Ge4Si5C3 (#6) (pressure: 12 GPa) was studied in HSE06, where its theoretical E_gap equals 0.0 eV.